DFT results

Within optB88-vdW//r2SCAN+rVV10, isopropoxodimethylaluminium adsorbed on OH-terminated amorphous SiO2 (4.1 OH nm⁻²) (1.45 nm² periodic slab model) (remark: not checked against measurements; one patch of a glass that a learned potential made; the reference surface relaxed to a lower form; the slab has a lower form) is found to have an adsorption energy for molecular (undissociated) adsorption, negative if favorable of -1.93 eV.
Within r2SCAN+rVV10, (cyclopentadienyl)tris(dimethylamido)hafnium adsorbed on a full inhibitor layer of thiophene (bound by thiophene → C4H4S*; 2.5 per nm²) on clean Ru(0001) (1.57 nm² periodic slab model) (remark: not checked against measurements) is found to have an adsorption energy for molecular (undissociated) adsorption, negative if favorable of -1.00 eV.
Dicarbonyl(cyclopentadienyl)(ethyl)ruthenium adsorbed on a full inhibitor layer of acetylacetone (enol) (bound by Hacac + NH2* → C5H7O2* + NH3; 3.4 per nm²), less one molecule per cell, on amorphous Si3N4 with 4.3 NH2 and 4.3 NH per nm² (1.16 nm² cell) was studied in rev-vdW-DF2//r2SCAN+rVV10 (remark: not checked against measurements; one patch of a glass that a learned potential made; the slab has a lower form), where its adsorption energy for molecular (undissociated) adsorption, negative if favorable equals -0.78 eV.